## As$_2$BiSb$_3$Y$_6$ in P-1, Se$_{Sb}$ defect (site 2 of 2), 1/12 substitution
r2SCAN meta-GGA results
cell length a: 4.295 angstrom
b: 8.623 angstrom
cell length c: 9.616 angstrom
mean dopant–neighbour distance over the 6 closest atoms: 3.079 angstrom
change in average atomic volume: -0.787 %

## intermetallic CrAu$_3$ in I4/mmm
r2SCAN meta-GGA results
cell length a: 4.116 angstrom
cell length c: 7.995 angstrom

## yttrium rhodium aluminum germanide YRhAl$_4$Ge$_2$ in R-3m
r2SCAN meta-GGA results
cell length a: 4.096 angstrom
cell length c: 31.60 angstrom

## Ge$_2$Lu$_2$O$_7$ in C2/m, S$_{O}$ defect (site 3 of 3), 1/21 substitution
HSE06 hybrid DFT results
cell length a: 6.917 angstrom
b: 9.189 angstrom
cell length c: 4.964 angstrom
average distance from the dopant site to its nearest neighbor: 2.126 angstrom
change in average atomic volume: 2.455 %

## rhodium palladium germanide RhPd$_3$Ge$_4$ in Pm
r2SCAN meta-GGA results
cell length a: 5.731 angstrom
b: 3.511 angstrom
cell length c: 6.293 angstrom

## haydeeite (Cl$_2$Cu$_3$H$_6$MgO$_6$), F$_{O}$ defect, 1/18 substitution
HSE06 hybrid DFT results
cell length a: 6.306 angstrom
cell length c: 5.826 angstrom
average distance from the dopant site to its nearest neighbor: 0.979 angstrom
change in average atomic volume: 0.681 %

## BeZnS2 in Cm
DFT (PBEsol) results
cell length a: 6.247 angstrom
b: 3.608 angstrom
cell length c: 6.277 angstrom
mass density: 3.446 g/cm^3
average nearest-neighbor distance: 2.152 angstrom
mean separation ⟨d⟩ between sulfur and its 4 closest neighbors: 2.216 angstrom

## intermetallic CuIn$_2$ in I4$_1$/acd
r2SCAN meta-GGA results
cell length a: 6.348 angstrom
cell length c: 24.05 angstrom